Formula; Space group; System; Theory; Remark; Result; measured
amorphous Ga-Zn mixed oxide with a molar Ga-to-Zn ratio of 1:1; -; "O atom (neighbours Ga at 1.93 Å (which has 4 O), Zn at 1.94 Å (4 O), Ga at 2.00 Å (3 O), Zn at 2.07 Å (4 O); 1.7 Å from the defect) at an O vacancy (charge 0; the missing O was bonded to 2 Ga and 1 Zn; nearest metals Ga at 1.4 Å, Zn at 1.8 Å, Ga at 2.0 Å, Zn at 3.1 Å and Zn at 3.2 Å)"; LAK ΔSCF on r2SCAN geometries; "not checked against measurements; a learned potential made the glass"; core-level O 1s binding-energy shift (relative to its element's mean in the defect-free film) 0.24 eV; -
SiF3-OHf(OH)3 (solvent: water); -; before the bond indicated by the dash is attacked; ωB97M-V/SMD//B3LYP-D4; -; "Si-O Wiberg bond order (bond to the leaving group) 0.89; intrinsic atomic orbital charge on the central Si 2.12 e; intrinsic atomic orbital charge on the leaving O -0.98 e; HOMO energy -11.536 eV; LUMO energy (may be a diffuse state) 0.482 eV"; -
the reaction NiCp2* → Ni(Cp)* + (Cp)* on Ni/Si-terminated NiSi(111) precovered with 1.3 (Cp) per nm²; -; 1.54 nm² cell; optB88-vdW//rev-vdW-DF2; "the same calculation in rev-vdW-DF2 missed its lab check on clean surfaces' barriers; the saddle is mainly another motion than the bond's breaking"; activation barrier from the adsorbed reactant 0.93 eV; -
SiC; P63mc; (10-14) slab, 4H polytype, 16.5 Å slab, relaxed in the 1×1 cell, cut between atomic planes 0.16 Å apart, with Si outermost on one side and C on the other, on the side cut with Si outermost, for the Si atom 0.69 Å below the outermost atom; r2SCAN; may depend on the slab's thickness; "outward displacement from the bulk site -0.12 Å; lateral displacement from the bulk site 0.11 Å; Bader charge 1.31 e; shortest Si-C distance 1.89 Å; atomic magnetic moment 0.06 μB"; -
C diffusion in fcc Ir along the Σ3 (112) symmetric tilt grain boundary with tilt axis [1-10]; -; -; PBEsol; the same calculation in r2SCAN missed its lab check; segregation energy from its most stable site in bulk Ir (negative if bound) -1.11 eV; -
BaTiO3; P4mm; tetragonal perovskite; r2SCAN; on a k-mesh that may miss the band edges; calculated band gap 2.22 eV; BaTiO3 (tetragonal, P4mm): band gap 3.3 eV
Te_S + V_S (same atomic plane) in a free-standing 2H-MoS2 ML; -; -; HSE06; such sites, shapes and spins missed their lab check; "net spin moment (charge +1) 1 μB; distance from the Te atom to its nearest neighbour, Mo (charge +1) 2.69 Å; Bader charge of the Te atom (charge +1) -0.12 e; net spin moment (charge 0) 0.0 μB; distance from the Te atom to its nearest neighbour, Mo (charge 0) 2.68 Å; Bader charge of the Te atom (charge 0) -0.14 e"; -
fluorine adatom on magnesium (0001); -; -; r2SCAN+rVV10; -; "distance to the nearest Mg atom (at the easiest hop's saddle) 1.92 Å; height above the clean surface's outermost atom (at the easiest hop's saddle) 1.08 Å; magnitude of its Hirshfeld spin moment (at the easiest hop's saddle) 0.00 μB"; -